DFT results

According to rVV10, Ne (P6₃/mmc) has an electron band mass of 0.77 m0. As measured, Ne (solid, Fm-3m) has an electron mass of 0.5 m_e (from Wannier series of methyl iodide impurity, impurity absorption spectra).
According to r2SCAN, Fr8ZrTiTe8 (Amm2) has a volume of 53.3 Å3/atom.
At the HSE06 level, F3 K3 O3 Te1 (R3) shows a calculated band-gap energy of 4.66 eV.
According to rigid-ion Morse (force field), brookite TiO₂ (Pbca) (+1.8% [001]/[100] shear strain) has an elastic strain energy of 1.266 meV/atom and a σ_shear of 2.076 GPa.
At the optPBE-vdW level, NbV4Ir (F-43m) shows a D(E) averaged from about 0.2 eV below to about 0.2 eV above E_F of 1.343 states/eV per atom.
At the WC level, Ge2 In1 O7 Sc1 (C2/m) (remark: doubtful: it includes the strain energy of another functional's geometry) shows a heat of formation of -2.12 eV per atom.
According to r2SCAN, C2 Cr3 N2 Ti5 (C2) (remark: doubtful) has a D(E) averaged from about 0.4 eV below to about 0.4 eV above E_F of 0.519 states/eV per atom, a DOS spin polarization near E_F of 9.89 % and a largest local magnetic moment (spin contribution) of 2.432 Bohr magnetons.
At the PBEsol level, Mn1 Mo5 Pt4 (P4/mmm) (remark: doubtful) shows a D(E) averaged from about 0.2 eV below to about 0.2 eV above E_F of 0.854 states/eV per atom.